Computed values

Compound, Space group, System, Theory, Remark, Result
amorphous InGaZnO4 quenched at 3 K/ps, -, O vacancy holding one H (charge +1), DFT-r2SCAN, not checked against measurements; a learned potential made the glass; with the core hole its sign may differ; some sites include a lasting rearrangement of the glass, "1σ spread over 24 sites of the initial-state O 1s core-level shift, site-averaged over O atoms within 4 Å of the defect, relative to those atoms without the defect 0.09 eV"
aqueous-phase scission of the silicon–oxygen bond in SiF3-OSiH3 (a molecular model for SiO2) by H3PO4, -, "extra explicit waters: 4, etchant: 1 M, mechanism: associative", LC-ωPBE-D3(BJ)/SMD//B3LYP-D4, "this method missed its lab check; in ωB97M-V/SMD it lies below a neighboring minimum, so is no barrier from that side", Gibbs free energy change at 25 °C from the isolated reactants to the third transition state (transfer of hydrogen) 6.9 kJ/mol
SiO2 on the polar faces of 4H-SiC, -, added Sb atom (bonded to 3 O at 1.94 to 2.01 Å; 4.8 Å into the amorphous SiO2 from the interface at the Si face (0001) of 4H-SiC) at a Si dangling bond (backed by three O) with Sb in place of the Si (charge 0; 4.8 Å into the amorphous SiO2 from the interface at the Si face (0001) of 4H-SiC) in a stack, HSE06 ΔSCF, atoms' shifts narrowly missed their lab check; one small model of the interface, "difference of the Sb 3d binding energy from that of gaseous SbH3 (the solid's counted from the valence band maximum of 4H-SiC, and the gas's from the vacuum level) -6.43 eV"
CH3CHOH adsorbed on Ru(0001) precovered with 4.9 C2H5 per nm², -, 1.02 nm² cell, rev-vdW-DF2, the layer has a lower arrangement that the search missed; the search may have missed a lower arrangement of the layer, net charge of the adsorbed species by Bader analysis -0.28 e; ΔΦ (after minus before adsorption) -0.25 eV; highest harmonic wavenumber of the adsorbate 3599 1/cm
amorphous Ta2O5, -, "reaction Ta-O + H2S → Ta-SH + H-O of one molecule with one Ta-O bond, at one 1.94 Å bond picked for a low product, with the attacked Ta bonded to 6 O, and the leaving O to 2 Ta at an angle of 133° to the bond", r2SCAN+rVV10, a learned potential made the glass; other bonds change too; the attacked bond doesn't fully break; a higher saddle may lie on the way, ZPE of the transition state minus that of the free gas and the empty glass 0.03 eV
amorphous indium gallium zinc oxide with an atomic ratio of In:Ga:Zn = 4:2:3, -, O atom (of those within 4 Å) whose 1s level changes most at an O vacancy holding one H (charge -1; with two electrons trapped on metals), LAK ΔSCF on r2SCAN geometries, not checked against measurements; a learned potential made the glass; most sites may ionize in a larger cell; some sites include a lasting rearrangement of the glass; most sites are probably less stable than at charge +1, "O 1s binding energy shift scatter (1σ, 23 sites) 0.54 eV"
amorphous In-Ga-Zn oxide (In:Ga:Zn = 2:1:3), -, "O atom (neighbours Zn at 1.94 Å (which has 4 O), Zn at 2.00 Å (5 O), Zn at 2.04 Å (4 O), Zn at 2.17 Å (5 O)), defect-free, quenched sample 7, 1 eV broadening, energy scale calibrated to ZnO's measured peak", r2SCAN with a full core hole, such values missed their lab check; a learned potential made the glass, oxygen K-edge XAS onset (0.25 Mb cross-section threshold) 531.82 eV; centroid energy of the O K-edge absorption spectrum between 528 and 548 eV 538.37 eV; 1st peak energy in O K-XANES (of 4 peaks) 534.8 eV; absorption peak position E_peak at the O K edge (peak 2 of 4) 538.0 eV; oxygen K-edge NEXAFS peak position (3rd peak out of 4) 540.6 eV; energy of the 4th of 4 peaks in the oxygen K-edge X-ray absorption spectrum 544.3 eV
bare β-Ga2O3 (010) surface, -, "surface Ga atom (bonded to H and 3 O; 0.2 Å below the adsorbate-free surface's top heavy atom) beside reacted SiHMe3 (split into C3H9Si (on O) and H (on Ga)), adsorption density 0.73 nm⁻²", r2SCAN on r2SCAN+rVV10 geometries, "the surface is metastable, as it has a lower form; other products may be lower", ground-state q_Bader(Ga) 1.60 e; Bader charge of Ga with the core hole (hole charge included) 1.98 e
short-circuited Mo(110)/wurtzite Al0.67Sc0.33N(0001)/Mo(110) capacitor, -, "8 cation planes thick, ordered alloy with zigzag chains of the rarer cation, bcc Mo strained to fit the film, abrupt single-domain model, with Pt in place of the metal of the electrode's first plane at its top interface, polarized away from the top interface", r2SCAN+rVV10, not checked against measurements; an electrode reconstructed, "polarisation perpendicular to the film for its central atomic structure at E = 0, relative to the h-BN-like layered phase 102.8 μC/cm²; electric displacement field at the center of the film 101.2 μC/cm²; mid-film strain along the film normal, referenced to bulk with identical in-plane lattice constants -0.3 %"
interstitial O near the interface of amorphous Al2O3 on amorphous InGaZnO4, -, "3.0 Å into the amorphous InGaZnO4 from interface 2, bonded to 1 In + 1 O + 1 Zn at charge 0, bonded to 1 Al + 2 In + 1 Zn at charge -2, Fermi level at the VBM of amorphous InGaZnO4, against O2 molecules", HISS, one site in one model; not converged with the cell's size; its depth differs with its charge; not checked against measurements, formation energy of the -1 charge state 3.43 eV
gas-phase dissociative ionization e⁻ + Cu(nacnac)(SMe2) → Cu(SMe2)⁺ + nacnac + 2 e⁻, -, "nacnac: N,N'-dimethyl-2,4-pentanediiminato", ωB97M-V//ωB97X-D3(BJ), not checked against measurements, thermochemical reaction threshold ΔE(0 K) 9.49 eV
amorphous oxide of In and Zn in the atomic ratio 2:1, -, "In atom (bonded to 6 O at 2.14 to 2.32 Å), pristine, quenched model 6", DFT-r2SCAN, "such values missed their lab check, which had only other elements; a learned potential made the glass", ¹¹⁵In C_Q 176 MHz; EFG asymmetry parameter η 0.89
surface obtained by adding 5.1 S atoms per nm² to bare Mo(100), -, "recoil ejection of Mo from the surface, 0 K, 0.79 nm² cell, Mo kicked outward along the normal, 9 Mo-Mo and 2 Mo-S bonds to the surface, 1.06 Å below the topmost atom", r2SCAN+rVV10 on r2SCAN geometries, the same calculation in r2SCAN missed its lab check on differences between elements' cohesive energies, energy cost of removing a neutral molybdenum atom with all atomic positions fixed 6.84 eV
interstitial H in amorphous In-Al oxide (In:Al = 2:1), -, -, HSE06 (relaxed in HSE06), "a learned potential made the glass; not checked against measurements; the RPA puts such levels lower in energy; some of its traps are shallow in r2SCAN, and may ionise in a larger cell", "σ of ε(+1/-1) over sites 0.23 eV; standard deviation of the (+1/-1) charge transition level over sites, after any downhill hop in each charge state 0.22 eV"
Al(CH3)(iPr-amd) adsorbed on Al-terminated NiAl(100), -, "iPr-amd: N,N'-diisopropylacetamidinate", r2SCAN+rVV10//rev-vdW-DF2, the same calculation in rev-vdW-DF2 missed its lab check, "E_f (vs. Al(s), CH4(g), NH3(g), H2(g)) 4.62 eV"
cubic Y2O3, Ia-3, "Bi on Y's site, on the Y site with 6 O neighbours at a mean 2.28 Å, net spin 1 μB at charge -1 and 0 μB at charge -2, in a metastable form at charge -1", DD-r2SCAN, one charge is never the lowest (negative U); such values missed their lab check, "relaxation energy in charge state -1, from the equilibrium geometry of charge state -2 1.14 eV; Huang–Rhys factor in charge state -1, starting from the geometry of charge state -2 44; effective phonon energy at charge -1, -1/-2 configuration coordinate 21 meV; relaxation energy in charge state -2, from the equilibrium geometry of charge state -1 1.24 eV; Huang–Rhys factor in charge state -2, starting from the geometry of charge state -1 47; effective phonon energy at charge -2, -1/-2 configuration coordinate 22 meV"